Calculated properties

| Formula | Case | Theory | Remark | Result |
|---|---|---|---|---|
| a-InGaZnO4 at a low density of 5.53 g/cm³ | In atom (bonded to 4 O at 2.01 to 2.14 Å), melt-quench model no. 7, without defects | HSE06 on r2SCAN geometries | such values missed their lab check, which had only other elements; a learned potential made the glass | ¹¹⁵In NMR quadrupolar coupling parameter C_Q 343 MHz |
| Si–Cl cleavage step in the wet etching of SiO2 containing residual Cl by aqueous OH⁻ (cluster model Si(OSiH3)3-Cl) | 3 additional explicit water molecules, 1 M etchant, direct pathway without adduct formation | LC-ωPBE-D3(BJ)/SMD//B3LYP-D4 | this method missed its lab check | free energy of the pre-reaction complex with respect to the isolated reactants at 25 °C 41.7 kJ/mol; G(TS) − G(separated reactants) at 25 °C for forming Si-O and breaking Si-Cl 52.7 kJ/mol; Gibbs free energy of the product complex relative to the separated reactants at 25 °C -92.9 kJ/mol |
| silicon-I | complex of a Zn substitutional and an interstitial C atom (Zn_Si–C_i), charge -1, spin 1/2, about C2v symmetry, nucleus: Si with 4 Si at 2.33 to 2.36 Å, 3.19 Å from the atom with the most spin, mean of 4 alike | DD-PBE0 on HSE06 geometries | a lower, rearranged state exists; the isotropic part lacks core polarization | ²⁹Si Fermi contact term -35.0 MHz; anisotropic part b of the silicon-29 hyperfine interaction (where A∥ = a + 2b) -3.08 MHz |
| free pair of neutral chlorine and vanadium atoms | head-on approach along the lowest potential curve found, at the stated c.m. energy | scalar-relativistic PBE0 | not checked against measurements | classical turning point at 1000 eV 0.4683 angstrom; classical turning point at 3000 eV 0.3078 angstrom |
| one Li adatom on free-standing graphene with a V2(H)4 divacancy, i.e. one H bonded to each of the 4 rim atoms | - | rev-vdW-DF2 on r2SCAN+rVV10 geometries | the same calculation in r2SCAN+rVV10 missed its lab check | depth of the deepest binding site below the free-atom energy (positive if bound) 1.40 eV; energy at the top of the pass-through barrier, relative to the atom far from the sheet -0.81 eV; ΔE at the most stable site, relative to an adatom on the defect-free sheet -0.09 eV; transition-state energy for passing through the sheet, relative to an adatom on the pristine sheet 0.50 eV |
| the reaction Ru(acac)2(CO)2* → Ru(CH3C(O)CC(CH3)O)(acac)(CO)2* + H* on Al-terminated RuAl(100) | acac: acetylacetonate | optB88-vdW//rev-vdW-DF2 | the same calculation in rev-vdW-DF2 missed its lab check | energy barrier for the surface reaction from the adsorbed initial state 0.91 eV; transition-state energy referenced to the vapor-phase reactant -3.36 eV |
| the transition state of the gas-phase silylation Cu(Me-amd) + SiH4 → Cu(SiH3) + HMe-amd | singlet path; HMe-amd: N,N'-dimethylacetamidine, Me-amd: N,N'-dimethylacetamidinate | ωB97X-D3(BJ) | - | Cu-N distance (breaking bond) 1.89 angstrom; breaking-bond Cu-N MBO 0.71; H-Si distance (breaking bond) 1.72 angstrom; breaking-bond H-Si MBO 0.67; distance between the Cu and Si atoms of the bond being made 2.35 angstrom; Mayer's bond order for the nascent copper-silicon bond 0.55 |
| amorphous SiO2 slab carrying 4.1 F atoms per nm² of surface | etch step (*O)SiF3 + COF2(g) → *OCOF + SiF4(g) (COF2 breaking the last Si-O back bond; once the site has reacted with 1 HF), Si center with bond distances of 1.56, 1.57 and 1.57 Å to F and 1.61 Å to O before reaction, 1.61 Å bond cleaved, 1.45 nm² simulation cell | transition-state theory on r2SCAN+rVV10 | this method missed its lab check on barriers; one patch of a glass that a learned potential made; one site of one small amorphous model; the surface is metastable, as it has a lower form | log₁₀[r(1 Torr, 25 °C)/s⁻¹] for reaction from the gas phase (r per free site) -16.3; log₁₀[r(1 Torr, 250 °C)/s⁻¹] for reaction from the gas phase (r per free site) -9.3; log₁₀[r(1 Torr, 600 °C)/s⁻¹] for reaction from the gas phase (r per free site) -5.4; log10 of the rate constant in s⁻¹ for reaction from the adsorbed state at 25 °C -10.0; log10 of the rate constant in s⁻¹ for reaction from the adsorbed state at 250 °C -1.4; log10 of the rate constant in s⁻¹ for reaction from the adsorbed state at 600 °C 3.2 |
| zincblende SiGe | vacancy on the Si sublattice (V_Si), an ordered alloy, charge -1, spin 3/2, about Td symmetry, nucleus: Si with 4 Ge at 2.40 to 2.41 Å, 6.17 Å from the atom with the most spin, mean of 12 alike | PBEsol on HSE06 geometries | - | N↑ − N↓ in the atom's Voronoi cell 0.018 electrons |
| gaseous MgH(OEt) | name: ethoxohydridomagnesium | binary-encounter-Bethe (BEB) theory on Hartree-Fock orbitals with an ωB97M-V threshold | not checked against measurements | maximum total electron-impact ionization cross section 11.0 Å²; energy of the electron-impact ionisation cross-section maximum 70 eV |
| substitutional N at the O site in a-InGaZnO with In:Ga:Zn = 2:1:2 | - | DD-PBE0 | a learned potential made the glass; not checked against measurements, and a related check on crystals missed; a single hole may be bound too weakly | standard deviation over sites of the effective correlation energy U 0.53 eV |
| atomic H adsorbed on Mo(110) precovered with 9.1 H per nm² | 1.75 nm² cell | rev-vdW-DF2 | this method missed its lab check on clean surfaces; the clean surface's cell may differ in width | change in adsorbate binding energy from the clean surface (positive = weakened, negative = strengthened) -0.04 eV |
| vacancy-compensated In-doped Pca2₁ ZrO2, In on 6.25% of cation sites and vacancies on 1.56% of O sites | (001)-oriented film, ε = -2% (biaxial), one Zr30In2O63 special quasirandom structure, monodomain, x1 along the long cell axis, x3 along P referenced to fluorite | r2SCAN+rVV10 | - | clamped-ion elastic stiffness constant c33 439 GPa |
| amorphous SiCN:H dielectric whose H atomic fraction is 39% (represented by Si36N22C28H54) | one CO2 molecule, at the transition state in the bottleneck of one simulation cell, centered 1.9 Å from the nearest atom of the unperturbed glass, shortest contact C···H 2.02 Å | r2SCAN+rVV10 | the glass is a bond-switching model; for the intact gas, which may also react with the glass | maximum guest harmonic frequency in the frozen-host approximation 2390 1/cm; ω_harm of the guest (2nd highest mode, fixed host) 1340 1/cm; harmonic wavenumber ν̃ of the 3rd highest guest mode in a rigid glass matrix 620 1/cm; 4th highest harmonic vibrational wavenumber of the guest in the rigid glass 540 1/cm; 5th highest harmonic vibrational wavenumber of the guest in the rigid glass 210 1/cm; 6th highest harmonic vibrational wavenumber of the guest in the rigid glass 180 1/cm |
| fluorinated bixbyite In2O3(111) (3.4 bridging F/nm²) after adsorption of 2.3 HF/nm² | 1.78 nm² surface cell | r2SCAN+rVV10 | a rebuilt layer, which a real surface needn't reach | q_H from Bader charge analysis, averaged over added H with 1 O in the first coordination shell 0.63 e; mean H-O bond length for added H bonded to 1 O 0.976 angstrom |
| Ru(chd)(CO)3 adsorbed on Ru(10-11) | chd: 1,3-cyclohexadiene | optB88-vdW//rev-vdW-DF2 | the same calculation in rev-vdW-DF2 missed its lab check; some starts fell apart, so it may be short-lived | Ead (negative = bound) -4.17 eV; formation energy ΔEf with respect to solid ruthenium and gaseous CH4, H2O and H2 7.52 eV |
| Cl⁻ + TaCl(OH)⁺ ion-pair channel of gas-phase TaCl2(OH) under electron impact | - | PBE0-D3(BJ)//ωB97X-D3(BJ) | not checked against measurements; a ground state's spin is unsure | thermochemical onset at 0 K 8.57 eV |
| gallium zinc oxide (amorphous, 1 Ga per 5 Zn) | Zn atom (neighbours O at 1.88, 1.90 and 2.01 Å; nearest metal Zn at 2.91 Å; 1.97 Å from the defect) at an O vacancy (charge +1; the missing O was bonded to 1 Ga and 2 Zn; nearest metals Ga at 1.8 Å, Zn at 1.9 Å, Zn at 2.0 Å, Zn at 3.2 Å and Ga at 3.2 Å) | HSE06 on r2SCAN geometries | a learned potential made the glass; this form is never the stable one in HSE06 | s-channel spin population in the atom's projector augmented-wave sphere 0.012 electrons; on-site p spin magnetisation within the PAW radius 0.026 electrons; d-orbital spin population in the atom's PAW sphere 0.010 electrons |
| hydroxylated ZrO2(-111) in the monoclinic phase, with 4.5 bridging OH/nm² | reaction O-H* + Ru(tmm)(CO)3 → O-Ru(CO)3(tmm·H)* (Ru(tmm)(CO)3 = tricarbonyl(trimethylenemethane)ruthenium) at a full inhibitor layer of butylphosphonic acid (bound by BuPO3H2 + OH* → PC4H10O3* + H2O; 4.5 per nm²), supercell area 1.33 nm², p_gas = 10 Pa | transition-state theory on r2SCAN+rVV10 | not checked against measurements; a structure isn't fully relaxed; from a constrained structure, not a true saddle; other bonds change too; the reference layer relaxed to a lower form; with estimated vibrations | log10 of the first-order pre-exponential factor for reaction of the adsorbed species in s⁻¹ at 250 °C 13.2; log10 k_fwd (k_fwd in s⁻¹, adsorbed reactant) at 250 °C -56.0 |
| an extra Al atom in amorphous Ta3N5 | charge +3, mean over cells | r2SCAN+rVV10 on r2SCAN geometries | not checked against measurements; a learned potential made the glass; a lower path may be missing | overall barrier to travel 10 Å from the most stable position 3.34 eV |
| gas-phase reaction Al(CH3CH(CH3)O)(CH3)2 + SiH3OH → Al(CH3CH(CH3)O)(OSiH3)(CH3) + CH4 | second reactant: a molecular model of a lone silanol, in its smallest model; surface modeled: silica | CCSD(T)//ωB97X-D3(BJ) | not checked against measurements | heat of reaction ΔH at 298 K -169.4 kJ/mol |
| HfO2/SiO2 on Si(001) (model 2) | Si atom (bonded to 1 H at 1.49 Å and 3 Si at 2.32 to 2.37 Å; 0.7 Å into the Si from the Si/SiO2 interface at the channel's upper face) in a stack | HSE06 ΔSCF | atoms' shifts narrowly missed their lab check; one small model of the interface; the frozen core made Si's shifts 12% too large in test molecules | core-level shift (CLS) of Si 2p from its mean binding energy at interior sites of the silicon layer 0.08 eV |
| β-Si3N4(0001) with NH2 and NH coverages of 6.0 and 6.0 nm⁻² | band of the antisymmetric C-H stretch of CH3 bonded to O (5 modes per cell) at the reacting site after the step N-H* + Hf(OMe)4 → N-Hf(OMe)3* + MeOH, cell area 1.5 nm² | r2SCAN+rVV10 | the product may have lower forms | mean bond distance of the stretching bonds 1.100 angstrom; longitudinal interatomic force constant (Cartesian IFC) of the bond 27.5 eV/Å² |
| gas-phase dissociative electron attachment e⁻ + Si(SiMe3)Cl2 → SiCl2⁻ + SiMe3 | - | ωB97M-V//ωB97X-D3(BJ) | not checked against measurements | thermochemical onset at 0 K 0.61 eV |